{"compound": "zinc-blende GaAs", "space_group": "F-43m", "system": "vacancy–selenium complex (Va_Ga–Se_As), charge 0, spin 1, about Cs symmetry, nucleus: As with 4 Ga at 2.45 to 2.48 Å, 4.09 Å from the atom with the most spin, mean of 2 alike", "method": "HSE06", "remark": "the ground state is unsure; the isotropic part lacks core polarization; in a test radical the isotropic part was over 25% off the all-electron value", "⁷⁵As hyperfine principal component A_1 (ordered by increasing magnitude) [MHz]": 5.40, "⁷⁵As hyperfine principal component A_2 (ordered by magnitude) [MHz]": 5.97, "largest-magnitude principal value of the ⁷⁵As hyperfine tensor [MHz]": 31.2}
{"compound": "rutile GeO2", "space_group": "P4_2/mnm", "system": "silicon–arsenic complex (Si_Ge–As_Ge), charge 0, spin 1/2, about C2v symmetry, nucleus: As with 6 O at 1.94 to 1.95 Å, part of the defect and with the most spin", "method": "HSE06", "remark": "this charge is never the stable one; the isotropic part lacks core polarization; in a test radical the isotropic part was over 25% off the all-electron value", "⁷⁵As hyperfine principal component A_1 (ordered by increasing magnitude) [MHz]": 8179, "⁷⁵As hyperfine principal component A_2 (ordered by magnitude) [MHz]": 8188, "largest-magnitude principal value of the ⁷⁵As hyperfine tensor [MHz]": 8192}